First-principles data

| crystal | case | method | remark | solute segregation energy, referenced to a substitutional site in bulk Ru (negative values favour segregation) [eV] |
|---|---|---|---|---|
| Cr at the Σ13 (31-40)[0001] symmetric tilt grain boundary in hcp Ru | solute swapped for a Ru atom 0.9 Å from the plane of the boundary, one per 0.83 nm² of boundary area | r2SCAN | this method missed its lab check | -0.17 |